Calculated properties

## TaC (Fm-3m), free-standing (110) slab, 1.11 nm thick,, 7-monolayer film, J ∥ [001], 300 K
PBEsol on rescaled r²SCAN geometries results
remark: not checked against measurements
ballistic conductance per unit width at E − EF = -0.2 eV: 10.5 G₀/nm
ballistic conductance per unit width at E − EF = -0.1 eV: 9.93 G₀/nm
ballistic conductance per unit width at E − EF = +0.1 eV: 10.7 G₀/nm
ballistic conductance per unit width at E − EF = +0.2 eV: 10.9 G₀/nm

## Si (001) (2×1 phase, H-capped elsewhere), band of the antisymmetric deformation of SiH3 bonded to Si (2 modes per cell) at the reacting site after the step SiH3Cl(g) → SiH3* + Cl* (at the two atoms of one dimer (bare Si and bare Si)), 2.4 nm² surface cell
DFT (PBEsol) results
remark: not checked against measurements; the product may have lower forms; rough, from few k-points
IR intensity per cell summed over both in-plane directions: 120 km/mol

## cubic In2O3, Te dopant on an O site, total spin moment of 1 μB in the +3 charge state and 0 μB in the +2 charge state, with a metastable structure in the +2 charge state
HISS results
remark: it has rearranged away from the named sites; one charge is never the lowest (negative U); the host also self-traps holes; from an extrapolated curve; such barriers missed their lab check, and real ones can be far lower
classical barrier to hole trapping by the defect in charge state +2, from configuration-coordinate curves: 0.28 eV

## H substituting for one Cu atom at a depth of 1.8 Å in Cu(100), vacancy formation included, H at the side of the vacancy
BEEF-vdW on rescaled rev-vdW-DF2 geometries results
remark: the same calculation in rev-vdW-DF2 missed its lab check on pure metals
substitution energy of H for Cu, H from gaseous ½ H2, Cu returned to solid Cu: 0.72 eV
solute segregation energy (zero at the corresponding site 5.4 Å deep, negative where this site is more stable): -0.65 eV

## (101) surface of α-cristobalite SiO2 with 4.9 Q³ silanols/nm², band of the rock of CH3 bonded to N (mixed with the antisymmetric deformation of CH3 bonded to N; the highest in wavenumber of 3 such; 3 modes per cell) at the reacting site after the step La-O-H* + Hf(NMe2)4 → La-O-Hf(NMe2)3* + HNMe2 (earlier: LaCp3 binds at O-H and loses Cp as CpH, then H2O replaces the grafted group's Cp with OH, releasing CpH (twice)), 1.6 nm² surface cell
DFT (PBEsol) results
remark: not checked against measurements; another conformer than in r2SCAN+rVV10; other bonds also changed, which the equation doesn't show; the product may have lower forms
IR intensity per cell from the dynamic dipole normal to the surface: 11 km/mol

## heavily nitrogen-doped ZnSe (F-43m, 1.4×10²¹ dopant atoms/cm³ on 6.25% of the selenium sites), without spin-orbit coupling, periodic arrangement of neutral dopant atoms, undoped bulk r2SCAN cell dimensions
DFT (r2SCAN) results
remark: the same calculation in HSE06 missed its lab check
blue shift of the absorption edge: 0.160 eV
m*h,opt: 0.772 m_0
unscreened free-carrier plasma energy: 1.57 eV

## bare TiN (100) substrate, surface Ti atom (bonded to 5 N, and to F of the adsorbate; level with the adsorbate-free surface's top heavy atom; one of 4 alike) beside intact adsorbed TiF4, at a coverage of 0.86/nm²
RPBE ΔSCF on r²SCAN+rVV10 geometries results
remark: its lab check passed, but had no case like this; its calibration, in a metal, may not carry over
BE(Ti 2p3/2) relative to the Fermi edge with single-line experimental calibration: 454.91 eV

## outward hopping of S at the Si termination of TaSi2(10-12), sulfur at 1.0 atoms/nm², resurfacing from the most favorable site at most 2.15 Å deep to the most favorable surface site
r²SCAN+rVV10 + harmonic transition-state theory on rescaled rev-vdW-DF2 geometries and vibrations results
remark: not checked against measurements; a host atom moved far off its site; metastable, as a structure with a displaced host atom lies over 1 eV lower; a lower route may have been missed
log₁₀ rate constant (s⁻¹) at 200 °C: 6.0
log₁₀ rate constant (s⁻¹) at 300 °C: 7.2
log₁₀ rate constant (s⁻¹) at 400 °C: 8.1

## C on O's site with added H near the interface of amorphous HfO2 on amorphous InGaZn4O7, 0.2 Å into the amorphous HfO2 from interface 1
hybrid DFT (HSE06) results
remark: one site in one model; its depth differs with its charge; not checked against measurements
dissociation energy for release of a free H atom, defect charge q = -1 in both initial and final states: 3.81 eV

## C on O's site near the interface of amorphous SiO2 on β-Ga2O3(-201), 3.2 Å into the β-Ga2O3 from interface 1
hybrid DFT (HSE06) results
remark: one site in one model; includes a wider rearrangement of the stack; an unsure charge correction; this method missed its lab check
(+4/-2) trap energy level above the β-Ga2O3 valence band (ET − EV): 2.88 eV

## aqueous cleavage of the Si-B bond of SiH2(OH)-BH3⁻ (a cluster model of boron-doped silicon) by F⁻ with NH4⁺, 3 additional explicit water molecules, 1 M preassociated etchant, direct pathway without adduct formation
B3LYP-D4/C-PCM results
remark: this method missed its lab check
Gibbs energy change at 25 °C on going from the structure at the foot of the ωB97M-V barrier to the one at its top: 114.4 kJ mol⁻¹

## WO3(001) (monoclinic, initially bare) after O → S substitution at 5.5 nm⁻², 1.08 nm² supercell
r²SCAN+rVV10 results
remark: from a provisional projection
mean ICOHP of the intact W–O back bonds before modification, for surface W bonded to 1 S of the added atoms: -6.54 eV
final-state average ICOHP of the unbroken back bonds to O of surface W atoms having 1 added S neighbors: -6.55 eV

## thermal ALD of platinum films on Pt(111) from Pt(CH3)2(CO)2, with H2O2 as the second reactant, doses: 10 Pa for 2 s then 100 Pa for 10 s, with 5 s purges
a mean-field microkinetic model on optB88-vdW//rev-vdW-DF2 (worse than guessing on published processes) results
remark: this model missed its lab check; the model has no sink for the precursor's carbon, so any that stays limits growth; saturation is unsure, as dense layers rebuild the surface
low-temperature edge of the ALD window for temperatures scanned from 50 to 400 °C: 150 °C

## amorphous InGaZnO4 (cooled at 3 K/ps), In atom (neighbours O at 2.07, 2.15, 2.18, 2.19, 2.22 and 2.24 Å; nearest metal Zn at 3.02 Å; 3.31 Å from the defect) at an O vacancy with one H 4.1 Å away (charge 0; as H on metal; the missing O was bonded to 1 In, 1 Ga and 1 Zn; the metals nearest to the vacant site are In at 2.2 Å, Zn at 2.3 Å, In at 2.5 Å, Zn at 2.5 Å and Zn at 3.2 Å)
HSE06 on r²SCAN geometries results
remark: not checked against measurements; a learned potential made the glass; the structure isn't a minimum in HSE06; it may ionize in a larger cell; this method's Ga and In couplings were 30 to 70% too small in two measured radicals; the isotropic part lacks core polarization; this form is never the stable one in HSE06
a_iso(¹¹⁵In): 159 MHz
A_min(¹¹⁵In) (hyperfine principal value of smallest magnitude): 156 MHz
¹¹⁵In HFCC (intermediate-magnitude principal component): 156 MHz
¹¹⁵In A-tensor principal value (largest by absolute value): 164 MHz

## amorphous oxide of In and Ga in the atomic ratio 1:5, O atom (bonded to 1 In and 2 Ga; 3.18 Å from the defect) at interstitial H (charge +1; as a hydroxyl; nearest metals Ga at 2.3 Å, In at 2.6 Å, Ga at 2.7 Å, In at 2.9 Å and In at 2.9 Å)
LAK on r²SCAN geometries results
remark: such values missed their lab check; a learned potential made the glass
¹⁷O QCC (C_Q): 4.86 MHz

## bare monoclinic HfO2(-111), F atom (bonded to Xe, and to Hf of the surface) of intact adsorbed XeF2, coverage 0.76 per nm²
HSE06 ΔSCF on r²SCAN+rVV10 geometries results
remark: its lab check passed, but had no case like this; at best metastable, as a reacted form is lower; less sure, as electrons probably drifted into a level that the hole pulls down
binding energy Eb of the fluorine 1s level with respect to the vacuum level of the surface without adsorbates (calibrated to one measured line): 690.95 eV

## MgZnO2 (Pmc21) with Ce on 6.25% of the Mg sites (1.3×10²¹ cm⁻³), ordered alloy, periodic array of neutral dopants, at the undoped r2SCAN lattice, no spin-orbit coupling
HSE06 on r²SCAN geometries results
remark: this method missed its lab check
a-axis optical mass m*_opt (undoped host, rigid bands, same electron concentration): 0.480 m_0
rigid-band electron optical mass along [010] of the dopant-free host at the same carrier concentration: 0.496 m_0
c-axis optical effective mass of the undoped host at the same electron density in the rigid-band approximation: 0.488 m_0

## deposition of solid W by W(C6H6)2(g) + 6 H2O2(g) → W(s) + C6H6(g) + 6 CO2(g) + 9 H2(g)
optB88-vdW//rev-vdW-DF2 results
remark: this method missed its lab check, putting depositions too far uphill
ΔEel for the reaction: -18.03 eV
reaction free energy at 200 °C with each gas at 1 bar: -24.85 eV
reaction free energy at 300 °C with each gas at 1 bar: -25.92 eV
reaction free energy at 400 °C with each gas at 1 bar: -27.01 eV

## a-InGaZnO (In:Ga:Zn = 4:2:3), Zn atom (bonded to 5 O; 3.15 Å from the defect) at an O vacancy holding one H (charge -1; as H on metal; the missing O was bonded to 3 In and 1 Zn; nearest metals In at 2.0 Å, In at 2.0 Å, Zn at 2.3 Å, In at 2.7 Å and Zn at 3.2 Å)
HSE06 on r²SCAN geometries results
remark: such values missed their lab check; a learned potential made the glass; it may ionize in a larger cell; metals trap two of the electrons, and in HSE06 such forms are almost never as stable as charge +1; the sign means little, as η is near 1
⁶⁷Zn quadrupole coupling constant (C_Q): -14.2 MHz

## Co (P6_3/mmc), N atoms dispersed at random in the lattice interstices, 12.0 per 100 host sites, ferromagnetic initial configuration
DFT (PBEsol) results
approx. Co share of PDOS(EF): 99 %
approx. N share of PDOS(EF): 1 %

## polar orthorhombic (Pca21) ZrO2 with La on 6.25% of the cation sites and Nb on 6.25% of the cation sites, in-plane cell vectors of the polar phase's (001) plane scaled by +2% biaxial strain, own orientation of lowest energy, one special quasi-random Zr28La2Nb2O64 cell
HSE06 on r²SCAN+rVV10 geometries results
remark: not checked against measurements
ΔE_HOMO relative to the polar Pca2_1 film, aligned at the anions: 0.00 eV
conduction-band-minimum shift from the polar Pca21 film's value, anion-aligned: 0.01 eV

## ZB ZnS(110) at a coverage of 1 H2S per top-layer Zn (2/3 as H2S*, 1/3 as SH* + H*), gain peak (mostly the S-H stretch of hydrogen-bonded SH2 bonded to Zn; the lower in wavenumber of 2 such) in the infrared difference spectrum (after less before, reacting groups only, field normal to the surface, 20 cm-1 line width) of the step S-H* + MoO2Cl2 → S-MoO2Cl* + HCl, 1.2 nm² surface cell
r²SCAN+rVV10 results
remark: the product may have lower forms
harmonic vibrational wavenumber ν̃: 2266 cm⁻¹

## rutile GeO2 (P42/mnm), Si on Ge's site next to Si on Ge's site, charge 0, atom: Si with 6 O at 1.79 to 1.88 Å, part of the defect
HSE06 ΔSCF on r²SCAN geometries results
remark: such values missed their lab check; the frozen core may make Si's shifts 10 to 20% too large
Si 2p binding energy minus that of silicon substituting for germanium in charge state 0: 0.03 eV

## oxygen vacancy (V_O) in the vicinity of the Al2O3/GaN(0001) interface, interface 1 between GaN (Ga face, (0001)) and amorphous Al2O3, 4.8 Å into the Al2O3
HISS results
remark: one site in one model; a metastable level in HSE06; a lower state of another sort isn't counted; a lower structure may be missing; the same calculation in HSE06 missed its lab check
E(+2/+1) − EV, with EV of GaN: 3.15 eV